Calculated properties

r2SCAN+rVV10 predicts that B1 Ba2 Ge2 N1 (Ama2) has a degree of elongation of the equilibrium particle shape of 1.27, a Wulff shape flatness of 4.21, a percentage of total facet area from the dominant form in the equilibrium morphology of 70 %, a Wulff-averaged surface energy of 0.43 J/m2, a 5 nm particle formation energy of -0.815 eV/atom and a degree of sphericity of the equilibrium crystal habit of 0.63.